Calculated properties

According to DFT-r2SCAN, Te substituting for P (site 3 of 6) in TaNbP2 in Cm (1 in 18) has a lattice constant a of 15.28 Å, a lattice constant b of 3.346 Å, a lattice constant c of 10.08 Å, a mean distance from the doped site to its 6 nearest neighbours of 2.673 Å and a change in volume per atom of 1.834 %.
At the DFT-PBE level, CdZnMg8O10 in P2/m shows a formation energy of -2.39 eV/atom.
According to RPBE, Ba3ZrTi2O9 in Cmm2 has a computed widest gap near the Fermi level of 2.258 eV and a computed gap between filled and empty levels of 2.258 eV.
According to PET-OMat-S (machine-learned potential), neutral interstitial gallium (Ga_i) in AlGaIn2P4 in Pmm2 (pure-element reservoirs, 32-atom supercell) has a formation energy of 2.41 eV.
According to DFT-r2SCAN, a neutral Cu interstitial in alpha-Sn in Fd-3m (32-atom cell) has a largest shift of a host atom of 0.039 Å.
At the WC level, the (001) surface of rock-salt TiN in Fm-3m (10.6 Å film) shows a density of states within about 0.2 eV of the Fermi level of 0.434 states/eV per atom.
At the PET-OMat-S (machine-learned potential) level, Bi2VMn in P-3m1 shows a volume of 23.2 Å³/atom.
According to PBE+D3(BJ), a free-standing 2D crystal of 2H-tantalum(IV) sulfide (layer number N = 1) has a cleavage energy of 0.52 J/m2.
At the DFT-PBEsol level, an InScY2N4(110) slab in P4mm (t_film = 7.1 Å) shows a computed band gap of 1.03 eV.
According to DFT-PBEsol, a ruthenium substitutional on tantalum (Ru_Ta) in NbTaO5 in Pmc21 (1 out of 4) has a lattice constant a of 3.510 Å, a lattice constant b of 12.10 Å, a lattice constant c of 5.527 Å, a mean distance from the doped site to its 5 nearest neighbours of 1.875 Å and a change in volume per atom of -3.017 %.
According to DFT-PBEsol, a neutral missing platinum atom (v_Pt) in PtSn2S3Se3 in Cm (pure-element reservoirs, 36-atom supercell) (remark: doubtful: it includes the strain energy of another functional's geometry) has a formation energy of 4.78 eV.
At the DFT-PBE level, a neutral Zr vacancy in HfZrC2 in R-3m (28-atom cell) shows a density of states within about 0.4 eV of the Fermi level of 0.291 states/eV per atom.
At the PBE+D3(BJ) level, In4TeSSe2 in Cm shows a volume of 30.1 Å³/atom.
According to MACE-MPA-0 (machine-learned potential), AlIn3GaP3As2 in Pm has a longitudinal speed of sound in a polycrystal of 4.826 km/s, a transverse speed of sound in a polycrystal of 2.524 km/s and an elastic Debye temperature of 286.0 K.
According to r2SCAN+D3(BJ), a neutral missing carbon atom (v_C) (site 1 of 3) in Ti8C5 in R-3m (supercell of 26 atoms) has a density of states within about 0.4 eV of the Fermi level of 0.567 states/eV per atom.
At the DFT-HSE06 level, MgLiH3 in R3c shows a computed band gap of 5.13 eV.
According to DFT-PBEsol, an anatase iridium dioxide(001) slab (t_film = 9.6 Å) has a surface energy of 1.48 J/m2.
At the rev-vdW-DF2 level, MoSeTe in P63mc shows a hole mass (harmonic mean over directions) of 1.176 m_e, a shear modulus (Hill average) of 33.71 GPa, a Young's modulus (Hill average) of 81.27 GPa, an elastic constant C11 of 149.9 GPa and an elastic constant C12 of 35.33 GPa.
According to SevenNet-0+D3(BJ) (machine-learned potential), a carbon substitutional on nitrogen (C_N) (site 2 of 3) in Al5GaN6 in P31m (1 out of 18) has a substitution energy of 3.84 eV.
According to PBE+D3(BJ), a free-standing 2D crystal of MoSSe in Cm (2 ML) has a cleavage energy of 0.56 J/m2.
At the DFT-PBE level, a tungsten substitutional on titanium (W_Ti) (site 4 of 4) in VTaTi6C4 in Cm (1 out of 12) shows a substitution energy of 0.91 eV.
At the rVV10 level, a PdTh(001) slab in Pnma (t_film = 14.5 Å) shows a computed band gap of 0.00 eV.
At the DFT-HSE06 level, VHfS4 in C2/m shows a net magnetic moment of 0.17 μB/atom.
According to DFT-PBEsol, a neutral missing gallium atom (v_Ga) in AlGaNP in P3m1 (supercell of 36 atoms) has a largest shift of a host atom of 0.502 Å.
At the DFT-PBE level, a VTa2C3(001) slab in Immm (t_film = 18.6 Å) shows a surface energy of 3.46 J/m2.
At the DFT (LDA) level, the (110) surface of PtPdNi2 in Pmmm (8.7 Å film) shows a net magnetic moment of 0.50 μB/atom.
At the PBE+D3(BJ) level, a sheet of HfPtS4 in C2/m (2 layers) shows a cleavage energy of 0.31 J/m2.
At the MACE-MPA-0 (machine-learned potential) level, an aluminum substitutional on germanium (Al_Ge) (site 5 of 5) in Ge5Si7 in P1 (1 out of 10) shows a substitution energy of 0.45 eV.
At the SevenNet-l3i5 (machine-learned potential) level, VTi2CN2 in P3m1 shows a shear modulus (Hill average) of 146.6 GPa, a Young's modulus (Hill average) of 379.3 GPa, an elastic constant C11 of 485.1 GPa, an elastic constant C12 of 196.8 GPa, an elastic constant C13 of 228.7 GPa and an elastic constant C33 of 475.4 GPa.
According to DFT (LDA), LiNa2F3 in P-3m1 has a computed widest gap near the Fermi level of 6.198 eV and a computed gap between filled and empty levels of 6.198 eV.
At the MACE-MPA-0 (machine-learned potential) level, HZn2PO5 in P-1 shows a formation energy of -1.90 eV/atom.
According to DFT-PBEsol, neutral gallium on the indium site (Ga_In) (site 1 of 4) in GaIn2P3 in P3m1 (pure-element reservoirs, 36-atom supercell) has a formation energy of -0.41 eV.